Simulation summary

Rh4Ge3As (Pm) was studied in r2SCAN meta-GGA, where its elastic tensor component C46 equals -0.3 GPa.